crystal, space group, system, method, remark, result
Sr2NiGe2, C2/m, "(010) slab, 6.4 Å thick layer", PBEsol, -, surface formation energy 0.97 J/m^2
Mg2AlIn3Te8, C2, -, HSE06, -, theoretical energy band gap 1.47 eV
Zn2Ti3O8, C2/m, "Sb-for-Zn substitution, substituted fraction x = 1/4", PBEsol, -, substitution energy 1.96 eV
Fe3Pt, P63/mmc, "(10-10) slab, 11.2 Å thick layer", HSE06, doubtful: it includes the strain energy of another functional's geometry, surface formation energy 1.85 J/m^2